Computed values

At the DFT-LDA level, monoclinic ordered GaTe<sub>0.125</sub>S<sub>0.125</sub>Se<sub>0.75</sub> in Cm (remark: doubtful: it includes the strain energy of another functional's geometry) shows an alloy formation enthalpy from the Cm parent compounds Ga<sub>4</sub>TeSe<sub>3</sub> and Ga<sub>4</sub>SSe<sub>3</sub> of 3.620 meV atom⁻¹.